* one V atom on substrate-free graphene with a V$_{6}$ hole (one C6 ring removed) and one F attached to each of its 6 rim atoms, at its deepest site: r2SCAN+rVV10 (remark: a lower state that displaces an atom of the sheet isn't counted) out-of-plane distance from the center plane of the sheet 0.01 angstrom, Q$_{B}$(V) 1.60 e, closest V–F distance 2.01 angstrom
* wurtzite gallium nitride (P6$_{3}$mc, hexagonal), Be–Ge defect pair (BeGa–GeGa), charge 0, atom: N with 1 Ge at 1.86 Å, 1 Be at 1.93 Å and 2 Ga at 1.97 Å, 1.9 Å from the defect: r²SCAN N Bader charge q (ground state) -1.69 e, defect-induced change in the Bader charge on nitrogen -0.08 e
* In atom dissolved interstitially in amorphous TaC, relaxed from the largest voids, mean over sites: RPBE on r2SCAN geometries (remark: not checked against measurements; a learned potential made the glass; the glass settled further at some sites) E$_{sol}$ vs. bulk In 1.35 eV
* nickel monosilicide (Pnma, orthorhombic), free-standing 1.11 nm thick (001) film, 16 atomic layers, both faces Si-terminated and cut 0.59 Å above the next Ni layer, with 5.9 Cl atoms/nm² adsorbed in an ordered layer on the top face, 300 K, current along [010], by projection on atomic spheres: r²SCAN fraction of the ballistic conductance carried by layer 12 from the top (Si) 2.1 %, fraction of the ballistic conductance carried by layer 13 from the top (Si) 2.4 %, fraction of the ballistic conductance carried by layer 14 from the top (Ni) 9.6 %, fraction of the ballistic conductance carried by layer 15 from the top (Ni) 12.3 %, fraction of the ballistic conductance carried by layer 16 from the top (Si) 4.8 %
* amorphous oxide of In and Ga in the atomic ratio 1:2, O atom (of a hydroxyl; neighbours Ga at 1.88 Å (which has 4 O), Ga at 1.91 Å (5 O); H at 0.984 Å; 0.98 Å from the defect) at interstitial H (charge +1; as a hydroxyl; nearest metals Ga at 2.6 Å, Ga at 2.6 Å, Ga at 2.7 Å, Ga at 3.1 Å and In at 3.3 Å): r²SCAN (remark: such values missed their lab check; a learned potential made the glass; includes a lasting rearrangement of the glass; the sign means little, as η is near 1) ¹⁷O QCC (C_Q) 6.46 MHz, quadrupolar asymmetry 0.84
* ordered AlSb$_{0.5}$As$_{0.5}$ (P$\bar{4}$m2, tetragonal), Cr interstitial (Cr$_\text{i}$), an ordered alloy: DD-RSH-CAM (remark: a lower state may be missing; a charge may not be stable; this method missed its lab check on levels) PL FWHM (300 K, electron capture, initial charge +2) 0.22 eV
* low-density amorphous structure of InGaZnO$_{4}$ at 5.53 grams per cubic centimetre, O atom (bonded to 2 In, 1 Ga and 1 Zn; 3.79 Å from the defect) at interstitial H (charge +1; as a hydroxyl; nearest metals In at 2.5 Å, In at 2.6 Å, Ga at 2.9 Å, In at 3.2 Å and In at 3.5 Å): r²SCAN (remark: such values missed their lab check; a learned potential made the glass) ¹⁷O QCC (C_Q) 1.96 MHz, quadrupolar asymmetry 0.84
* third transition state in the aqueous oxidation of the Si-Si bond of SiH(OH)2-SiH3 (a cluster model of silicon) by peracetic acid with HF, 3 further explicit waters, etchant at 1 mol/L, its parts already together, multistep oxidation; at this point: 2 Si-O bonds form, Si-Si breaks and O-O breaks: ωB97M-V/SMD//B3LYP-D4 Wiberg bond order between the central Si and the leaving Si 0.70, IAO net charge q(Si) of the central atom 1.31 e, net atomic charge of the leaving Si from IAO population analysis 0.36 e, Wiberg bond order of the Si–O bond being formed 0.05
* single added Zn atom in borophosphosilicate glass of composition B:P:Si = 3:2:14, charge +1, Fermi level at mid-gap, mean over cells' lowest sites: PBEsol on r2SCAN geometries (remark: not checked against measurements; the glass is a bond-switching model) E$_{sol}$ vs. bulk Zn 1.59 eV, dissolution energy with respect to a free Zn atom 0.01 eV
* amorphous ZnSnO3, reaction Sn-O + HF → Sn-F + H-O of one molecule with one Sn-O bond, at one 2 Å bond picked for a low transition state, with the attacked Sn bonded to 5 O, and the leaving O to 2 Sn and 1 Zn at angles of 126° and 132° to the bond: PBE0-D3(BJ) on r2SCAN+rVV10 geometries (remark: the same calculation in r2SCAN+rVV10 missed its lab check on reaction energies; a learned potential made the glass; the search is unsure in glasses with a metal; the molecule falls apart with no barrier; the attacked bond doesn't fully break) reaction energy relative to the gas-phase molecule and the pristine glass (negative = exothermic) -0.04 eV
* SiH$_{4}$* → SiH$_{3}$* + H* step on PtSi(011) with Si termination, axes b < a < c, and 6.3 Cl per nm² preadsorbed, 1.58 nm² cell: optB88-vdW//rev-vdW-DF2 (remark: the same calculation in rev-vdW-DF2 missed its lab check on clean surfaces' barriers; the surface itself rearranges) E$_{TS}$ − E$_{IS}$, with the adsorbed reactant as initial state 0.50 eV, reverse barrier height, E$_{b}$,rev, from products at infinite separation on the surface 0.58 eV, E$_{TS}$ − E(gas-phase reactant) 0.24 eV
* gallium phosphide (F$\bar{4}$3m, cubic), In on Ga's site at the Ga core of the 90° Shockley partial, Burgers vector 1/6⟨112⟩, line along ⟨110⟩, glide plane (111), core structure: glide set, with the double-period reconstruction, one defect per 15.4 Å of line: HSE06 on r2SCAN geometries (remark: the same calculation in r2SCAN missed its lab check in Si) E$_{b}$ to the dislocation (E$_{b}$ > 0 attractive), E$_{F}$ − E$_{VBM}$ = 0.75 eV 0.31 eV, E$_{b}$ to the dislocation (E$_{b}$ > 0 attractive), E$_{F}$ − E$_{VBM}$ = 1.72 eV 0.30 eV
* tungsten disilicide, step along [1-11] on the (110) surface, C11b structure, unreconstructed, one layer high, from the vicinal (4 3 -1) surface with terraces 13.7 Å wide, third lowest-energy edge termination in PBEsol at midway chemical potentials, whose least coordinated atom is W with 5 neighbours, with 1 fewer Si atom per period than the crystal and its terraces would have: r2SCAN+rVV10 on rescaled PBEsol geometries (remark: such dipoles came out smaller than the few measured ones) step-edge dipole p$_{step}$ per unit cell along the step (positive if the work function drops) 0.361 D
* short-circuited W(110)/Hf$_{0.5}$Zr$_{0.5}$O$_{2}$(001)/W(110) capacitor with a polar Pca2_1 film, 8 cation planes thick, ordered alloy, bcc W strained to fit the film, abrupt single-domain model, polarization counted from cubic fluorite, with Mo in place of the metal of the electrode's first plane at its top interface, polarized away from the top interface: PBEsol on r2SCAN+rVV10 geometries (remark: the same calculation in HSE06 missed its lab check) Φ$_{n}$ (P pointing away from the interface) 1.37 eV, electron SBH at the interface on the head side of the polarization vector 1.75 eV, Schottky barrier for holes Φ$_{Bp}$ (P away from the contact) 2.68 eV, p-type SBH (polarization into the interface) 2.30 eV
* elementary step Rh(acac)(CO)$_{2}$* → Rh(CO)$_{2}$* + acac* on Rh(111) predosed with Al to 11.4 per nm², 1.57 nm² cell, acac: acetylacetonate: RPBE//rev-vdW-DF2 (remark: the surface itself rearranges; a bond is so stretched that an adsorbate may be little more than its pieces; it may split as it lands; the layer has a lower arrangement that the search missed; the barrier may be far too high, as the path may not begin at the reactant's lowest pose; the layer rearranges into a higher form than its reference, and a lower one may exist; the search may have missed a lower arrangement of the layer) E$_{TS}$ − E$_{IS}$, with the adsorbed reactant as initial state 0.52 eV
* amorphous oxide of In and Zn in the atomic ratio 1:5, mean spectrum of 8 random O atoms, defect-free, quenched sample 6, 1 eV broadening, energy scale calibrated to ZnO's measured peak: r2SCAN with a full core hole (remark: such values missed their lab check; a learned potential made the glass) O K-edge XANES onset energy at σ = 0.25 Mb 531.56 eV, O K-edge absorption centroid position in the 528–548 eV window 538.59 eV, position of the 1st of 2 absorption peaks at the O K edge 534.1 eV, O K-edge absorption peak energy (2nd of 2 peaks) 538.0 eV
* the gas-phase silylation W(CH3)6 + Si2H6 → W(SiH3)(CH3)5 + SiH3CH3: PW6B95-D3(BJ)//ωB97X-D3(BJ) (remark: not checked against measurements; part of the path wasn't followed, so the barrier may be higher) enthalpy of the singlet transition state relative to the separated reactants at 298 K 102.9 kJ/mol
* (OH + H)/Ge(100)-(2×1) (one pair per dimer, all OH on one side of the row), C atom (in C2H5Zn; bonded to 3 H and C) of reacted ZnEt2 (split into C2H6OZn (with OH from the slab, on O) and C2H5 (on Ge)), coverage 0.78 per nm²: HSE06 ΔSCF on r2SCAN+rVV10 geometries (remark: its lab check passed, but had no case like this; other products may be lower) C 1s core-level binding energy (CLBE, from the surface's pre-adsorption vacuum level, aligned to one measured peak) 289.07 eV
* amorphous oxide of Ga and Zn in the atomic ratio 2:1, O atom (of a hydroxyl; neighbours Zn at 1.98 Å (which has 3 O), Zn at 2.00 Å (4 O); H at 0.977 Å; 0.98 Å from the defect) at interstitial H (charge -1; as a hydroxyl; nearest metals Zn at 2.2 Å, Zn at 2.5 Å, Ga at 2.5 Å, Ga at 2.7 Å and Ga at 2.7 Å): r²SCAN (remark: such values missed their lab check; a learned potential made the glass; the structure isn't a minimum in HSE06; metals trap two of the electrons; includes a lasting rearrangement of the glass) ¹⁷O QCC (C_Q) -5.96 MHz, quadrupolar asymmetry 0.57
* amorphous In-Zn oxide (In:Zn = 1:3), In atom (with a share of the trapped electrons; neighbours O at 2.09, 2.13, 2.16 and 2.63 Å; nearest metal Zn at 2.65 Å; 3.57 Å from the defect) at interstitial H (charge -1; as a hydroxyl; nearest metals Zn at 2.3 Å, Zn at 2.4 Å, Zn at 2.5 Å, Zn at 2.5 Å and Zn at 2.5 Å): LAK on r2SCAN geometries (remark: such values missed their lab check, which had only other elements; a learned potential made the glass; it may ionize in a larger cell; metals trap two of the electrons, and in HSE06 such forms are almost never as stable as charge +1) ¹¹⁵In quadrupolar coupling constant C_Q -167 MHz, quadrupolar asymmetry 0.66
* O vacancy near the HfO$_{2}$/SiO$_{2}$/Si$_{0.75}$Ge$_{0.25}$(001) interface (Si$_{0.75}$Ge$_{0.25}$ strained to Si), 1.3 Å into the amorphous SiO2 from interface 1, the upper (001) face of Si0.75Ge0.25 against SiO2, at a site bonded to 2 Si, Fermi level at the VBM of Si0.75Ge0.25, against O2 molecules: HISS (remark: one site in one model; not checked against measurements) defect formation energy in charge state 0 6.23 eV
* bare AlN(10-10), C atom (bonded to 3 H and C; one of 3 alike) of intact adsorbed GaEt3, coverage 1.08 per nm²: HSE06 ΔSCF on r2SCAN+rVV10 geometries (remark: not checked against measurements; at best metastable, as a reacted form is lower) C 1s binding energy shift relative to C bonded to 3 H and C in gas-phase GaEt3 -0.19 eV
* aqueous-phase scission of the Si-O linkage by H$_{3}$PO$_{4}$ with H$_{3}$O⁺ in the Si(CH$_{3}$)$_{2}$(OH)-OSi(OH)$_{3}$ cluster representing a low-κ organosilicate dielectric, 3 further explicit waters, etchant at 1 mol/L, its parts already together, associative path: ωB97M-V/SMD//B3LYP-D4 (remark: this method missed its lab check; the change with temperature is unreliable) activation free energy at 80 °C (largest rise from the reactants or any earlier minimum) 109.3 kJ/mol, log10 k (Eyring, per bond, k in s⁻¹, 80 °C, 1 M preassociated etchant) -3.3, activation free energy at 160 °C (largest rise from the reactants or any earlier minimum) 126.4 kJ/mol, log10 k (Eyring, per bond, k in s⁻¹, 160 °C, 1 M preassociated etchant) -2.3
* Si(100)-(2×1):F with one F on each dimer atom, etch step F(g) → F (on the site's own Sn), with the surface's Si-Si parted, and Si-F formed, and Sn-F parted (the first reaction of F• near the Sn-Si back bond of (*Si)SnF3; once the site has reacted with 2 F2; Sn in place of the reacting Si atom), 1.18 nm² cell: RPBE//r2SCAN+rVV10 (remark: not checked against measurements) ΔE from the separated reactants to the product -3.28 eV